Computed values

monoclinic Na4KH5 (space group No. 12) / r2SCAN / E_f -0.3 eV atom⁻¹
tetragonal RhCoTi2 (space group No. 123) / r2SCAN / E_f -0.6 eV atom⁻¹
hexagonal Cu6Sc2La (space group No. 191) / r2SCAN / E_f -0.1 eV atom⁻¹
monoclinic AcN2 (space group No. 15) / r2SCAN / E_f -0.9 eV atom⁻¹
monoclinic Au4MgSc (space group No. 12) / r2SCAN / E_f -0.7 eV atom⁻¹
tetragonal ZrCrSbO6 (space group No. 102) / r2SCAN+U / E_f -2.6 eV atom⁻¹
orthorhombic Mo14NbTa (space group No. 65) / r2SCAN / E_f -0.1 eV atom⁻¹
cubic GaCuPtRh (space group No. 216) / r2SCAN / E_f -0.5 eV atom⁻¹
Zr3Rh5Si2 (space group P4/mbm) / r2SCAN / E_f -1.0 eV atom⁻¹
monoclinic AgLa4C (space group No. 15) / r2SCAN / E_f -0.1 eV atom⁻¹
orthorhombic ZrFeTe2 (space group No. 53) / r2SCAN+rVV10 / E_f -0.6 eV atom⁻¹
orthorhombic RhLaSi2 (space group No. 63) / r2SCAN / E_f -1.0 eV atom⁻¹
triclinic URbH2Br8 (space group No. 2) / r2SCAN+rVV10 / E_f -1.1 eV atom⁻¹
rhombohedral Ca4C3S (space group No. 160) / r2SCAN+rVV10 / E_f -0.7 eV atom⁻¹
Rb3K3Te4S2 (space group P-62m) / r2SCAN+rVV10 / E_f -1.0 eV atom⁻¹
monoclinic C7H8BiBr3Te (space group No. 14) / r2SCAN+rVV10 / E_f -0.2 eV atom⁻¹
monoclinic Ni5Fe2Zr2 (space group No. 12) / r2SCAN / E_f -0.3 eV atom⁻¹
monoclinic CaWO4·2H2O (space group No. 15) / r2SCAN+rVV10 / E_f -1.9 eV atom⁻¹
Mg3Au2Zn3 (space group Cmcm) / r2SCAN / E_f -0.3 eV atom⁻¹
monoclinic NpBiBa2O6 (space group No. 12) / r2SCAN / E_f -2.8 eV atom⁻¹
tetragonal MnCrTa4 (space group No. 123) / r2SCAN / E_f 0.0 eV atom⁻¹
monoclinic C16H8F2N2O2 (space group No. 14) / r2SCAN+rVV10 / E_f -0.2 eV atom⁻¹
monoclinic SnAg2NaCl8 (space group No. 10) / r2SCAN+rVV10 / E_f -1.1 eV atom⁻¹
rhombohedral Pt7Sr2 (space group No. 166) / r2SCAN / E_f -0.7 eV atom⁻¹